DFT results

According to LDA, Al5As2GaP4 (space group Pm) (remark: doubtful: it includes the strain energy of another functional's geometry) has a mixing enthalpy with respect to Pmm2 GaAl5As6 and Pmm2 GaAl5P6 of 4.139 meV per atom.